Calculated properties

monoclinic WMoTe4 in Cm | AM05 | directional harmonic mean hole mass ⟨1/mh*⟩⁻¹ 1.310 m₀
tetragonal TaWMo in I4mm, neutral Mo antisite on the W site (MoW), 27-site supercell | DFT-PBEsol | density of electronic states g(E) within roughly 0.4 eV on either side of the Fermi level 0.433 states/eV per atom
LaPd2Sb2 in P4/nmm, (100) surface, 7.1 Å film | r2SCAN+rVV10 | density of electronic states g(E) within roughly 0.2 eV on either side of the Fermi level 0.513 states/eV per atom
(100)-oriented tetragonal Pt2Si surface in I4/mmm, 7.9 Å thick film | DFT-PBE | E_vac − EF 5.20 eV; vs experimental value: Pt2Si (I4/mmm): work function = 5.6 eV (approximate mid-value of reported values)
K2MgNiF6 in P4/mmm | DFT (LDA) | largest single-site spin moment (m_max) 1.694 Bohr magnetons
In3AlN3Sb in Pmm2, neutral Sb-on-Al antisite, 32-atom cell | DFT-PBEsol | density of electronic states g(E) within roughly 0.4 eV on either side of the Fermi level 0.150 states/eV per atom
(111)-oriented vacancy-ordered double perovskite Rb2WCl6 surface, 17.0 Å thick film | DFT-PBEsol | avg. NN distance rNN 2.601 Å | geometric slab thickness excluding atomic radii 14.13 Å | closest atom–atom distance 2.360 Å
TiIrO4 in Cmmm, (100) surface, 9.6 Å film | DFT-r2SCAN | E_vac − EF 5.98 eV